First-principles data

According to an optimally tuned hybrid (PBE-based, with a spin-orbit correction), K$_4$SeSCO$_3$ (P3m1) has a calculated energy difference ΔE$_g$ between the smallest direct and fundamental band gaps using the optimally tuned (OT) hybrid of 0.00 eV.
At the an optimally tuned hybrid (PBE-based) level, Li$_3$Be$_2$PO$_4$F$_4$ (I$\bar{4}$) shows a calculated energy difference ΔE$_g$ between the smallest direct and fundamental band gaps using the optimally tuned (OT) hybrid of 0.26 eV, a tuned fraction of short-range exact exchange of 41.4 % and a position variance ⟨r²⟩ − ⟨r⟩² of the tuning Wannier function of 3.64 Å².
At the an optimally tuned hybrid (PBE-based) level, alpha-cristobalite SiO2 (P41212) shows a calculated energy difference ΔE$_g$ between the smallest direct and fundamental band gaps using the optimally tuned (OT) hybrid of 0.00 eV, a tuned fraction of short-range exact exchange of 40.1 % and a position variance ⟨r²⟩ − ⟨r⟩² of the tuning Wannier function of 1.17 Å².
At the an optimally tuned hybrid (PBE-based, with a spin-orbit correction) level, YAP (yttrium orthoaluminate) shows a calculated energy difference ΔE$_g$ between the smallest direct and fundamental band gaps using the optimally tuned (OT) hybrid of 0.00 eV.
At the an optimally tuned hybrid (PBE-based, with a spin-orbit correction) level, LiAsSe$_2$ (Cc) shows a calculated energy difference ΔE$_g$ between the smallest direct and fundamental band gaps using the optimally tuned (OT) hybrid of 0.09 eV.
At the an optimally tuned hybrid (PBE-based) level, lithium beryllium phosphate (LiBePO$_4$) (R3) shows a calculated energy difference ΔE$_g$ between the smallest direct and fundamental band gaps using the optimally tuned (OT) hybrid of 0.11 eV, a tuned fraction of short-range exact exchange of 37.1 % and a position variance ⟨r²⟩ − ⟨r⟩² of the tuning Wannier function of 1.47 Å².
According to an optimally tuned hybrid (PBE-based, with a spin-orbit correction), bismuth(III) sulfide (Bi$_2$S$_3$) (R$\bar{3}$m) has a calculated energy difference ΔE$_g$ between the smallest direct and fundamental band gaps using the optimally tuned (OT) hybrid of 0.00 eV.
At the an optimally tuned hybrid (PBE-based, with a spin-orbit correction) level, chalcopyrite copper gallium sulfide shows a calculated energy difference ΔE$_g$ between the smallest direct and fundamental band gaps using the optimally tuned (OT) hybrid of 0.00 eV.
At the an optimally tuned hybrid (PBE-based, with a spin-orbit correction) level, Ag$_5$K$_3$F$_{16}$ (P422) shows a calculated energy difference ΔE$_g$ between the smallest direct and fundamental band gaps using the optimally tuned (OT) hybrid of 0.01 eV.
At the an optimally tuned hybrid (PBE-based) level, Na$_3$BP$_2$O$_8$ (C2/c) shows a calculated energy difference ΔE$_g$ between the smallest direct and fundamental band gaps using the optimally tuned (OT) hybrid of 0.00 eV, a tuned fraction of short-range exact exchange of 38.6 % and a position variance ⟨r²⟩ − ⟨r⟩² of the tuning Wannier function of 0.83 Å².
According to an optimally tuned hybrid (PBE-based, with a spin-orbit correction), SnMgY$_2$O$_6$ (P2$_1$/c) has a calculated energy difference ΔE$_g$ between the smallest direct and fundamental band gaps using the optimally tuned (OT) hybrid of 0.00 eV.
According to an optimally tuned hybrid (PBE-based), calcium carbonate (CaCO$_3$) (P2$_1$/c) has a calculated energy difference ΔE$_g$ between the smallest direct and fundamental band gaps using the optimally tuned (OT) hybrid of 0.29 eV, a tuned fraction of short-range exact exchange of 34.8 % and a position variance ⟨r²⟩ − ⟨r⟩² of the tuning Wannier function of 0.90 Å².
According to an optimally tuned hybrid (PBE-based, with a spin-orbit correction), LiCu3Ti2O6 (C2/m) has a calculated energy difference ΔE$_g$ between the smallest direct and fundamental band gaps using the optimally tuned (OT) hybrid of 0.05 eV.
According to an optimally tuned hybrid (PBE-based, with a spin-orbit correction), TiHfS$_6$ (P$\bar{1}$) has a calculated energy difference ΔE$_g$ between the smallest direct and fundamental band gaps using the optimally tuned (OT) hybrid of 0.02 eV.
At the an optimally tuned hybrid (PBE-based) level, SnMgSm$_2$O$_6$ (P2$_1$/c) (remark: 4f levels left out) shows a calculated energy difference ΔE$_g$ between the smallest direct and fundamental band gaps using the optimally tuned (OT) hybrid of 0.00 eV, a tuned fraction of short-range exact exchange of 26.7 % and a position variance ⟨r²⟩ − ⟨r⟩² of the tuning Wannier function of 1.19 Å².
At the an optimally tuned hybrid (PBE-based) level, BeNO$_3$F (I2$_1$2$_1$2$_1$) shows a calculated energy difference ΔE$_g$ between the smallest direct and fundamental band gaps using the optimally tuned (OT) hybrid of 0.35 eV, a tuned fraction of short-range exact exchange of 48.0 % and a position variance ⟨r²⟩ − ⟨r⟩² of the tuning Wannier function of 2.12 Å².